At the HSE level, Mg<sub>2</sub>HfTaN<sub>4</sub> in P2/m shows a computed energy band gap of 0.00 eV.
According to HSE, YGe<sub>2</sub>TaO<sub>8</sub> in I-4 has a computed energy band gap of 5.09 eV.
At the optB88-vdW level, Zr<sub>6</sub>CuSi<sub>2</sub> in P-62m shows a computed energy band gap of 0.00 eV.
According to BEEF-vdW, SrMgZrPt<sub>2</sub> in I-4m2 (on the lattice of SrMgTiPt2) has a computed energy band gap of 0.00 eV.
At the HSE level, Tl<sub>3</sub>NbO<sub>4</sub> in Imm2 (at 2 GPa) shows a computed energy band gap of 3.05 eV.
According to vdW-DF2, zircon (ZrSiO<sub>4</sub>) (+2% biaxial strain in the (110) plane) has a computed energy band gap of 4.45 eV. As measured, unstrained ZrSiO4 (body-centred tetragonal, I41/amd) has a band gap of 6.5 eV (approximate).
According to GGA-PBEsol, Si4S7O in P1 (on the lattice of Ge4S7O) has a computed energy band gap of 2.45 eV.
At the HSE level, CaAg3Si2 in P6/mmm shows a computed energy band gap of 0.00 eV.
According to HSE, CsZnTlH<sub>4</sub> in I4mm has a computed energy band gap of 2.01 eV.
At the HSE level, W<sub>3</sub>S<sub>8</sub>O in Cmmm (at 6 GPa) shows a computed energy band gap of 0.00 eV.
According to DD-r2SCANH, LiCu<sub>2</sub>VS<sub>4</sub> in P-42m has a computed energy band gap of 2.52 eV.
According to HSE12s, ordered In<sub>0.75</sub>Al<sub>0.25</sub>As<sub>0.25</sub>Sb<sub>0.75</sub> in P3m1 (on the lattice of Ga3AlAsSb3) has a computed energy band gap of 0.39 eV.
According to rVV10, Li<sub>2</sub>ReBr<sub>6</sub> in R-3 (remark: not the ground state) has a computed energy band gap of 0.84 eV.
At the LDA+SOC level, MnSi<sub>2</sub> in P6<sub>4</sub>22 shows a computed energy band gap of 0.00 eV.
At the sX-LDA level, Au2HPS4 in P1 (on the lattice of Ag2HPS4) shows a computed energy band gap of 1.98 eV.
At the B3LYP level, B<sub>4</sub>PAsSb<sub>2</sub> in Amm2 shows a computed energy band gap of 1.99 eV.